Simulation summary

## Ti2PdN (space group P6_3/mmc)
r²SCAN+D3(BJ)-ATM results
remark: doubtful: it includes the strain energy of another functional's geometry
formation enthalpy: -1.27 eV/atom

## TiNi3Si8 (space group R-3m)
DFT-r2SCAN results
formation enthalpy: -0.33 eV/atom

## AgTlO2 (space group R-3m)
DFT-PBEsol results
formation enthalpy: -0.48 eV/atom

## ScVO4 (space group P2/c)
MS1 results
remark: doubtful: it includes the strain energy of another functional's geometry
formation enthalpy: -2.96 eV/atom

## SrZn4O5 (space group C2/m)
DFT-PBEsol results
formation enthalpy: -1.61 eV/atom

## YRh2GaSi (space group P4/nmm)
r²SCAN+SOC results
remark: doubtful: it includes the strain energy of another functional's geometry
formation enthalpy: -1.06 eV/atom

## Bi4Al3GaO12 (space group P2)
mBEEF results
remark: doubtful: it includes the strain energy of another functional's geometry
formation enthalpy: -2.14 eV/atom

## SrCa7Ni4 (space group P1)
DFT-HSE06 results
remark: doubtful: it includes the strain energy of another functional's geometry
formation enthalpy: -0.05 eV/atom

## Tl2CdGeS4 (space group I-42m)
DFT (LDA) results
remark: doubtful: it includes the strain energy of another functional's geometry
formation enthalpy: -0.50 eV/atom

## Fe3Co3Ni2 (space group Fmmm)
DFT-PBEsol results
formation enthalpy: -0.01 eV/atom

## Rh3Pt5 (space group I4/mmm)
r²SCAN+SOC results
remark: doubtful: it includes the strain energy of another functional's geometry
formation enthalpy: -0.02 eV/atom

## Y3GaO (space group Cmcm)
MACE-MPA-0 (machine-learned potential) results
formation enthalpy: -1.50 eV/atom